First-principles data

We ran ωB97M-V/C-PCM//B3LYP-D4 on Zn–O bond scission in Zn(OH)(H₂O)₂–OIn(OH)₂(H₂O) by the HF₂⁻ ion in water (cluster model of In-, Ga-, Zn- or Sn-based oxides like IGZO or ITO) (3 additional explicit H₂O, etchant at 1 mol L⁻¹, path starting with binding of the new group at the metal center) (remark: this method missed its lab check; the change with temperature is unreliable; the metal has fewer neighbors than in many solids, so may react far more easily than its film; the metal may hold too few waters; ωB97M-V's barriers on metals are below measured ones; forms with a further bridge, which can be much lower, were left out) and found that its log10 of the Eyring rate per bond in s⁻¹ (80 °C, 1 mol/L of etchant) is 8.4. When the aqueous cleavage of the Si-O bond of Si(OH)3-OGe(OH)3 (a cluster model of SiGe's oxide) by two HF (3 additional explicit water molecules, 1 M preassociated etchant, associative pathway) is calculated with ωB97M-V/C-PCM//B3LYP-D4 (remark: this method missed its lab check; the change with temperature is unreliable; a lower path may exist), the log10 of the Eyring rate per bond in s⁻¹ (80 °C, 1 mol/L of preassociated etchant) is 2.4. When the aqueous cleavage of the Ti-N bond of Ti(OOH)(OH)2-NHTi(OH)3 (a cluster model of titanium nitride in peroxide) by acid hydrolysis with H3O⁺ (extra explicit H2O: 3, etchant: 1 mol/L, reaction type: hydrolysis) is calculated with LC-ωPBE-D3(BJ)/SMD//B3LYP-D4 (remark: this method missed its lab check; the change with temperature is unreliable; the metal has fewer neighbors than in many solids, so may react far more easily than its film; the metal may hold too few waters; ωB97M-V's barriers on metals are below measured ones; forms with a further bridge, which can be much lower, were left out), the log10 of the Eyring rate per bond in s⁻¹ (80 °C, 1 mol/L of etchant) is 8.1 and the log10 of the Eyring rate per bond in s⁻¹ (160 °C, 1 mol/L of etchant) is 9.1. When the aqueous cleavage of the Ti-N bond of Ti(OH)3-NHTi(OH)3 (a cluster model of the oxidised surface of a nitride of Ti) by oxalic acid (3 additional explicit H₂O, etchant at 1 mol L⁻¹, path starting with binding of the new group at the metal center) is calculated with ωB97M-V/C-PCM//B3LYP-D4 (remark: this method missed its lab check; the change with temperature is unreliable; the metal has fewer neighbors than in many solids, so may react far more easily than its film; the metal may hold too few waters; ωB97M-V's barriers on metals are below measured ones; forms with a further bridge, which can be much lower, were left out), the log10 of the Eyring rate per bond in s⁻¹ (80 °C, 1 mol/L of etchant) is 6.1. We ran r²SCAN-D4/SMD//B3LYP-D4 on the aqueous cleavage of the Si-N bond of Si(OSiH3)2(NH2)-NHSiH3 (a cluster model of silicon oxynitride) by HO2⁻ (keeping its O-O bond) (3 extra explicit H2O, [etchant] = 1 M, associative pathway) (remark: this method missed its lab check; the change with temperature is unreliable; probably overstates the barrier, as another protonated group would leave first; ωB97M-V's Si-N barriers are far below those from measured etch rates) and found that its log10 of the Eyring rate per bond in s⁻¹ (80 °C, 1 mol/L of etchant) is 6.2. When the HO₂⁻-driven Si-O bond cleavage in water of the low-k OSG cluster model Si(CH₃)(OH)₂-OSi(OH)₃, with HO₂⁻ keeping its O-O bond (3 extra explicit H2O, [etchant] = 1 M, associative pathway) is calculated with LC-ωPBE-D3(BJ)/SMD//B3LYP-D4 (remark: this method missed its lab check; the change with temperature is unreliable), the log10 of the Eyring rate per bond in s⁻¹ (80 °C, 1 mol/L of etchant) is 1.9. We ran r²SCAN-D4/SMD//B3LYP-D4 on oxidation of the Si-H bond of Si(SiH₃)₂F-H by H₂O₂ in F⁻-containing aqueous solution, Si(SiH₃)₂F-H modelling Si (3 additional explicit water molecules, 1 M preassociated etchant, stepwise oxidation) (remark: this method missed its lab check; the change with temperature is unreliable) and found that its log10 of the Eyring rate per bond in s⁻¹ (80 °C, 1 mol/L of preassociated etchant) is 7.0. When the Ge-Ge bond-breaking step in germanium etching by aqueous F⁻ (cluster model Ge(OH)F₂-GeH₃) (3 extra explicit H2O, [etchant] = 1 M, associative pathway) is calculated with r²SCAN-D4/SMD//B3LYP-D4 (remark: this method missed its lab check; the change with temperature is unreliable; B3LYP-D4 and ωB97M-V disagree, so the saddle may be misplaced; ωB97M-V's barriers for Ge and SiGe are far above those from measured etch rates), the log10 of the Eyring rate per bond in s⁻¹ (80 °C, 1 mol/L of etchant) is -7.5. We ran PBE0-D3(BJ)/SMD//B3LYP-D4 on aqueous Si-N bond scission in Si(NHSiH₃)(OH)₂-NHSiH₃ (a cluster representing silicon nitride) by H₃PO₄ in the presence of H₃O⁺ (3 additional explicit water molecules, 1 M preassociated etchant, associative pathway) (remark: this method missed its lab check; the change with temperature is unreliable; ωB97M-V's Si-N barriers are far below those from measured etch rates) and found that its log10 of the Eyring rate per bond in s⁻¹ (80 °C, 1 mol/L of preassociated etchant) is 6.5 and its log10 of the Eyring rate per bond in s⁻¹ (160 °C, 1 mol/L of preassociated etchant) is 5.6. We ran r²SCAN-D4/SMD//B3LYP-D4 on hydrolytic cleavage of the titanium–oxygen bond of the TiO₂ model compound TiF₃-OTi(OH)₃ by H2O in an aqueous medium (hydrolytic cleavage in neat water with 3 additional explicit waters) (remark: this method missed its lab check; the change with temperature is unreliable; the metal has fewer neighbors than in many solids, so may react far more easily than its film; the metal may hold too few waters; ωB97M-V's barriers on metals are below measured ones; forms with a further bridge, which can be much lower, were left out) and found that its log10 of the Eyring rate per bond in s⁻¹ (80 °C, in pure water) is 5.7 and its log10 of the Eyring rate per bond in s⁻¹ (160 °C, in pure water) is 7.0. When Zr–O bond cleavage by HF in the zirconium silicate cluster model ZrF₃-OSi(OH)₃ in aqueous solution (3 additional explicit H₂O, etchant at 1 mol L⁻¹, path starting with binding of the new group at the metal center) is calculated with ωB97M-V/C-PCM//B3LYP-D4 (remark: this method missed its lab check; the change with temperature is unreliable; the metal has fewer neighbors than in many solids, so may react far more easily than its film; the metal may hold too few waters; ωB97M-V's barriers on metals are below measured ones; forms with a further bridge, which can be much lower, were left out), the log10 of the Eyring rate per bond in s⁻¹ (80 °C, 1 mol/L of etchant) is 9.3. When Y-O bond breaking by H₂O₂(aq), without O-O scission, in Y₂O₃ modeled as an YF₂(H₂O)-OY(OH)₂(H₂O) cluster (3 additional explicit H₂O, etchant at 1 mol L⁻¹, path starting with binding of the new group at the metal center) is calculated with ωB97M-V/C-PCM//B3LYP-D4 (remark: this method missed its lab check; the change with temperature is unreliable; the metal has fewer neighbors than in many solids, so may react far more easily than its film; the metal may hold too few waters; ωB97M-V's barriers on metals are below measured ones; forms with a further bridge, which can be much lower, were left out), the log10 of the Eyring rate per bond in s⁻¹ (80 °C, 1 mol/L of etchant) is 4.0.